{"formula": "Ge2Si3", "sg": "C2/m", "case": "+2.4% biaxial strain in the (001) plane", "xc": "Tersoff (force field)", "E(ε) − E(0) [meV atom⁻¹]": 11.45, "average of the two in-plane principal stresses (tension taken as positive) [GPa]": 3.554}
{"formula": "SnGe2Si3N8", "sg": "C2, #5", "case": "-0.8% biaxial strain in the (001) plane", "xc": "DFT (r2SCAN)", "E(ε) − E(0) [meV atom⁻¹]": 2.164, "average of the two in-plane principal stresses (tension taken as positive) [GPa]": -3.846}
{"formula": "NbSn2SSe5", "case": "sheet, +1% biaxial strain in its plane", "xc": "PET-OMat-S (machine-learned potential)", "E(ε) − E(0) [meV atom⁻¹]": 1.627, "avg. in-plane σ2D (tension > 0) [N/m]": 0.604}
{"formula": "WMo7", "sg": "P2/m, #10", "case": "+2.4% biaxial strain in the (100) plane, other dimensions held", "xc": "EAM (force field)", "E(ε) − E(0) [meV atom⁻¹]": 33.24, "average of the two in-plane principal stresses (tension taken as positive) [GPa]": 13.35}
{"formula": "SnGeSb4Se8", "sg": "Cm", "case": "+3% biaxial strain in the (010) plane", "xc": "DFT (r2SCAN)", "E(ε) − E(0) [meV atom⁻¹]": 6.681, "average of the two in-plane principal stresses (tension taken as positive) [GPa]": 1.150}
{"formula": "CdI2-type hafnium disulfide", "case": "-1% biaxial strain in the (0001) plane", "xc": "PBE+D3(BJ)", "E(ε) − E(0) [meV atom⁻¹]": 2.510, "average of the two in-plane principal stresses (tension taken as positive) [GPa]": -1.780}
{"formula": "SnSiGe2", "sg": "P3m1", "case": "-1.5% uniaxial strain along [1-100]", "xc": "MACE-MPA-0 (machine-learned potential)", "E(ε) − E(0) [meV atom⁻¹]": 1.298, "uniaxial stress (tension positive) [GPa]": -1.101}
{"formula": "Os", "sg": "P63/mmc", "case": "+1% biaxial strain in the (11-20) plane", "xc": "SevenNet-l3i5 (machine-learned potential)", "E(ε) − E(0) [meV atom⁻¹]": 4.750, "average of the two in-plane principal stresses (tension taken as positive) [GPa]": 5.305}
{"formula": "Ti3W9Al4", "sg": "C2", "case": "+0.8% biaxial strain in the (001) plane", "xc": "EAM (force field)", "E(ε) − E(0) [meV atom⁻¹]": 3.101, "average of the two in-plane principal stresses (tension taken as positive) [GPa]": 3.589}
{"formula": "Rb2Sn2O3", "sg": "R-3m", "case": "+1% biaxial strain in the (0001) plane", "xc": "DFT (PBE)", "E(ε) − E(0) [meV atom⁻¹]": 1.153, "average of the two in-plane principal stresses (tension taken as positive) [GPa]": 0.885}
{"formula": "In6AsSb5", "sg": "P3m1, #156", "case": "+3% biaxial strain in the (0001) plane, other dimensions held", "xc": "PBEsol+D3(BJ)", "E(ε) − E(0) [meV atom⁻¹]": 19.99, "average of the two in-plane principal stresses (tension taken as positive) [GPa]": 2.991}
{"formula": "In4Te2SeS", "sg": "I-4m2, #119", "case": "+4.5% biaxial strain in the (001) plane", "xc": "DFT (PBEsol)", "remark": "doubtful", "E(ε) − E(0) [meV atom⁻¹]": 26.55}
{"formula": "Heusler TiFe2Sn", "sg": "Fm-3m, #225", "case": "+2.25% shear strain between [001] and [110]", "xc": "DFT (LDA)", "E(ε) − E(0) [meV atom⁻¹]": 2.440, "τ_shear [GPa]": 2.701}
{"formula": "Sn2Ge3Si3", "sg": "Cm, #8", "case": "-1.2% uniaxial strain along [100]", "xc": "PET-MAD-S 1.6 (machine-learned potential)", "E(ε) − E(0) [meV atom⁻¹]": 1.211, "uniaxial stress (tension positive) [GPa]": -1.331}
{"formula": "Cd5HgS3Te3", "sg": "P3m1, #156", "case": "-1% biaxial strain in the (11-20) plane", "xc": "DFT (PBE)", "E(ε) − E(0) [meV atom⁻¹]": 1.290, "average of the two in-plane principal stresses (tension taken as positive) [GPa]": -0.590}
{"formula": "MnP-type CrP", "sg": "Pnma", "case": "+0.75% biaxial strain in the (001) plane", "xc": "PET-OMat-S (machine-learned potential)", "E(ε) − E(0) [meV atom⁻¹]": 1.473, "average of the two in-plane principal stresses (tension taken as positive) [GPa]": 2.520}